First-principles data

Formula & Space group & Method & Result \\
\hline
Ir$_{2}$WNb & P4/mmm, no. 123 & DFT-r2SCAN & Nb–Ir nearest-neighbor distance 2.78 Å; W–Ir nearest-neighbor distance 2.78 Å \\
Ru$_{3}$NpRb$_{2}$O$_{12}$ & P2, no. 3 & DFT-r2SCAN & Ru–O nearest-neighbor distance 1.85 Å; Np–O nearest-neighbor distance 2.04 Å; Rb–O nearest-neighbor distance 3.02 Å \\
Sr$_{2}$N$_{2}$F & C2/c, no. 15 & DFT-r2SCAN & d$_{NN}$(N–N) 1.33 Å; Sr–N nearest-neighbor distance 2.43 Å; Sr–F nearest-neighbor distance 2.54 Å \\
ordered BaBr$_{0.5}$Cl$_{1.5}$ & P$\bar{4}$m2, no. 115 & r²SCAN+rVV10 & Ba–Cl nearest-neighbor distance 3.17 Å; Ba–Br nearest-neighbor distance 3.23 Å \\
LaCuCmO$_{4}$ & I4mm, no. 107 & DFT-r2SCAN & Cu–O nearest-neighbor distance 1.98 Å; minimum Cm–O interatomic distance 2.32 Å; La–O nearest-neighbor distance 2.37 Å \\
GaZn$_{2}$IrBa & P4/mmm, no. 123 & DFT-r2SCAN & Ir–Ga nearest-neighbor distance 2.38 Å; Ir–Zn nearest-neighbor distance 2.45 Å; Ba–Zn nearest-neighbor distance 3.42 Å \\
InBr$_{2}$F & C2/m, no. 12 & r²SCAN+rVV10 & In–F nearest-neighbor distance 2.13 Å; In–Br nearest-neighbor distance 2.66 Å \\
EuCd$_{2}$Sb$_{2}$ & P-3m1 & r²SCAN+rVV10 & Cd–Sb nearest-neighbor distance 2.87 Å; Eu–Sb nearest-neighbor distance 3.29 Å \\